C7H14ClN10O6Sm in P-1 by r2SCAN+rVV10 => formation energy -0.58 eV/atom
Y2Ag4Al3 in Fmmm by r²SCAN => formation energy -0.41 eV/atom
KGaTi2O6 in C2/c by r²SCAN => formation energy -2.81 eV/atom
YSc2HfRh4 in R-3m by r²SCAN => formation energy -0.97 eV/atom
La2Pd3Ge3 in Pmmn by r²SCAN => formation energy -0.94 eV/atom
Na3AcO3 in Pm-3m by r²SCAN => formation energy -2.14 eV/atom
HgInS in C2/m by r2SCAN+rVV10 => formation energy -0.39 eV/atom
KBiO3 in Pn-3 by r²SCAN => formation energy -1.28 eV/atom
TiPd2Zn in Fm-3m by r²SCAN => formation energy -0.60 eV/atom
Cs2SrCeO4 in P2/m by r²SCAN => formation energy -2.64 eV/atom
Ga3Bi2 in R-3c by r2SCAN+rVV10 => formation energy 0.18 eV/atom
KCaRhCl6 in P-31c by r2SCAN+rVV10 => formation energy -1.83 eV/atom
K2PdICl3 in Amm2 by r2SCAN+rVV10 => formation energy -1.51 eV/atom
CsAs4O6I in P6/mmm by r2SCAN+rVV10 => formation energy -1.42 eV/atom
Y4Cu3Ga in Pmm2 by r²SCAN => formation energy -0.34 eV/atom
Ba2MgIn3Ge4 in P-4m2 by r²SCAN => formation energy -0.43 eV/atom
PdZnAl in I4mm by r²SCAN => formation energy -0.56 eV/atom
ordered RbSe0.5S0.5 in Cmcm by r2SCAN+rVV10 => formation energy -1.08 eV/atom
Ca2AgF6 in P42/mnm by r²SCAN => formation energy -3.18 eV/atom
Cs3NaV2Cl9 in C2/m by r2SCAN+U+rVV10 => formation energy -1.98 eV/atom
RbAu2SbSe4 in I222 by r2SCAN+rVV10 => formation energy -0.39 eV/atom
MnNi6Ga5 in Cmmm by r²SCAN => formation energy -0.37 eV/atom
Tb5O4(SeO3)2Cl3 in C2/m by r²SCAN => formation energy -2.86 eV/atom
C10H8Br4N2Pt in Pc by r2SCAN+rVV10 => formation energy -0.11 eV/atom